First-principles data

| Formula | Symmetry | System | Theory | Voronoi spin population of the atom [electrons] |
|---|---|---|---|---|
| diamond cubic Si | Fd-3m | In on Si's site next to In on Si's site, charge -1, spin 1/2, about D3d symmetry, nucleus: Si with 4 Si at 2.34 to 2.37 Å, 3.71 Å from the atom with the most spin, mean of 6 alike | DD-PBE0 on HSE06 geometries | 0.026 |
| beta-Si3N4 | P63/m | Mg on Si's site, charge 0, spin 1, about Cs symmetry, nucleus: Mg with 4 N at 1.91 to 2.02 Å, part of the defect, 1.98 Å from the atom with the most spin | PBEsol on HSE06 geometries | -0.001 |